Computed values

## Si(111), with one OH on each top Si atom, Hf atom (bonded to 4 Cl, and to 2 O of the surface) of intact adsorbed HfCl4, coverage 0.87 per nm²
r2SCAN ΔSCF on r2SCAN+rVV10 geometries results
remark: not checked against measurements; an idealized termination; less sure for a transition metal in a compound
Hf 4f7/2 binding-energy shift excluding final-state relaxation, relative to Hf coordinated to 4 Cl in gaseous HfCl4: -0.87 eV